compound	case	theory	remark	ΔE_sub [eV]
stannite-type SnCdCu2Te4	point defect Zn_Cd, site fraction 1/4	PBEsol+D3(BJ)	doubtful: it includes the strain energy of another functional's geometry	0.11